Calculated properties

| formula | symmetry | theory | remark | result | experimental value |
|---|---|---|---|---|---|
| CrB-type ThRu | - | the RPA on formation and cohesion (on r2SCAN's orbitals) | - | formation energy by the RPA -0.35 eV per atom | formation enthalpy = -121.8 kJ/mol, or -0.6312 eV/atom (orthorhombic, 298 K) |
| Al2CS | I-42d | the RPA on formation and cohesion (on r2SCAN's orbitals) | - | formation energy by the RPA -0.82 eV per atom; cohesive energy by the RPA 4.89 eV per atom | - |
| rhombohedral Cr2S3 | R-3 | the RPA on formation and cohesion (on r2SCAN's orbitals) | - | formation energy by the RPA -0.92 eV per atom; cohesive energy by the RPA 4.01 eV per atom | Cr2S3 (phase not stated): formation enthalpy = -432.3 kJ/mol (298.15 K), cohesive energy = 4.05 eV per atom (heats of formation) |
| T2-MgAl2C2 | - | the RPA on formation and cohesion (on r2SCAN's orbitals) | - | formation energy by the RPA -0.27 eV per atom; cohesive energy by the RPA 4.67 eV per atom | - |
| ZrAs2 | Pnma | the RPA on formation and cohesion (on r2SCAN's orbitals) | from hcp Zr | formation energy by the RPA -0.93 eV per atom | - |
| TiCrAs | P-62m | the RPA on formation and cohesion (on r2SCAN's orbitals) | from hcp Ti and grey As | formation energy by the RPA -0.576 eV per atom | - |
| aragonite-type LaBO3 | - | the RPA on formation and cohesion (on r2SCAN's orbitals) | - | formation energy by the RPA -3.33 eV per atom | - |
| LaB2C | R-3m | the RPA on formation and cohesion (on r2SCAN's orbitals) | - | formation energy by the RPA -0.46 eV per atom | - |
| NbGaGe | Fdd2 | the RPA on formation and cohesion (on r2SCAN's orbitals) | - | formation energy by the RPA -0.37 eV per atom; cohesive energy by the RPA 4.88 eV per atom | - |
| B1 LaS | - | the RPA on formation and cohesion (on r2SCAN's orbitals) | - | formation energy by the RPA -2.30 eV per atom | formation enthalpy = -456 kJ/mol, or -2.363 eV/atom (298 K) |
| Sb2O5 | C2/c | the RPA on formation and cohesion (on r2SCAN's orbitals) | - | formation energy by the RPA -1.42 eV per atom; cohesive energy by the RPA 3.96 eV per atom | formation enthalpy = -229.6 kcal/mol (calorimetry), cohesive energy = 4.2 eV per atom |
| Cu4MnSe4 | I-42m | the RPA on formation and cohesion (on r2SCAN's orbitals) | from α-Mn | formation energy by the RPA -0.32 eV per atom | - |
| Cu2BeGeS4 | I-42m | the RPA on formation and cohesion (on r2SCAN's orbitals) | - | formation energy by the RPA -0.64 eV per atom; cohesive energy by the RPA 3.70 eV per atom | - |
| Ba2OTe | P4/nmm | the RPA on formation and cohesion (on r2SCAN's orbitals) | - | formation energy by the RPA -2.48 eV per atom; cohesive energy by the RPA 4.55 eV per atom | - |
| Hf3ZrN | C2/m | the RPA on formation and cohesion (on r2SCAN's orbitals) | from hcp Zr | formation energy by the RPA -0.766 eV per atom | - |
| Sc2Ge2O7 | Fd-3m | the RPA on formation and cohesion (on r2SCAN's orbitals) | - | formation energy by the RPA -2.82 eV per atom; cohesive energy by the RPA 5.80 eV per atom | - |